With PET-MAD-S 1.6+D3(BJ) (machine-learned potential), we obtain for ordered In₀.₅Ga₀.₅N (space group No. 115) a mixing energy relative to GaN and InN in the F4̄3m structure of 49.23 meV/atom.